crystal & space group & system & functional & result \\
\hline
L12 Mn$_{3}$Ge & - & uniaxially strained by +2.4% along [001] & r2SCAN & atomic volume 13.7 A^3/atom \\
CaY$_{3}$ & P-6m2 & - & AM05 & D(E) averaged from about 0.2 eV below to about 0.2 eV above E$_{F}$ 1.865 states/eV per atom; mean Fermi velocity ⟨v$_{F}$⟩ 1.515 10⁵ m/s \\
WRuSi$_{2}$ & P-6m2 & - & HSE06 & D(E) averaged from about 0.2 eV below to about 0.2 eV above E$_{F}$ 0.268 states/eV per atom; mean Fermi velocity ⟨v$_{F}$⟩ 5.645 10⁵ m/s \\
LiSe$_{3}$S$_{5}$ & P1 & - & rVV10 & formation energy per atom -0.20 eV atom⁻¹ \\